Simulation summary

| compound | symmetry | case | method | remark | result |
|---|---|---|---|---|---|
| CaPb$_{2}$Br$_{6}$ | - | neutral $\mathrm{v_{Pb}}$ in a sheet, 27-atom cell | HISS | - | EA 6.38 eV |
| Zr2Ta4C5Si | Pm | - | OFR2 | - | density of states N(E) averaged over approximately E$_{F}$ ± 0.4 eV 0.310 states/eV per atom |
| Pb8Te | - | (001) film, about 10 Å thick, with Sn for the outermost Pb | rev-vdW-DF2 | - | work function 4.36 eV |
| MgYCu2 | Fm-3m | - | MS2 | doubtful: the k-mesh, or the interpolation on it, may be too coarse | density of states N(E) averaged over approximately E$_{F}$ ± 0.4 eV 0.674 states/eV per atom |